First-principles data

junction between La0.5Bi0.5ScO3 and LaAl0.5Lu0.5O3, (001) orientation, at the in-plane lattice constant of Sr0.5Pb0.5TiO3; a dielectric-dependent hybrid + SOC (remark: this method failed a lab check: barrier for electrons); Ec(second layer) - Ec(first layer): 2.228 eV
Im-3m Ta(110) on F-43m SiGe(110); r2SCAN+rVV10; shortest distance across the interface: 2.50 Å; interface dipole potential: 0.26 eV
TiO2(112) [I41/amd] on Cu3VS4(100); r2SCAN+rVV10 with HSE06 band edges; Ev(film) - Ev(substrate): -2.61 eV; Ec(film) - Ec(substrate): -1.02 eV
crystalline MoNbC2 on amorphous Al2O3 with 2 O/nm² between them; r2SCAN meta-GGA (remark: a learned potential made the glass); electrode work function (WF) after interface cleavage: 5.608 eV; W_sep (unrelaxed): 2.256 J/m2
LaRu2(111)/BaPdS2(110); r2SCAN+rVV10; shortest distance across the interface: 2.28 Å; interface dipole potential: -1.18 eV
crystalline Ni3Al in contact with a-ZrO2, with 2 O/nm² at the interface; r2SCAN with HSE06 band edges (remark: a learned potential made the glass; doubtful); Schottky barrier Φp: 3.601 eV
R-3m PtCoO2(01-12) on Fm-3m Co2MnAl(110); r2SCAN+rVV10; work of separation: 3.14 J/m2; shortest distance across the interface: 1.89 Å; contact potential difference V_CPD: 0.35 eV
Zr5Te4 in contact with Si(110); r2SCAN meta-GGA; interface energy per unit area: 0.68 J/m2